{"compound": "alpha-gallium nitride", "system": "defect pair of a silicon dopant on a gallium site and a magnesium dopant on a gallium site, charge state 0, C1 symmetry", "method": "DFT-r2SCAN", "mean separation of the defect's silicon atom from 4 neighbouring nitrogen atoms [Å]": 1.776, "total spin magnetic moment [μB]": 0}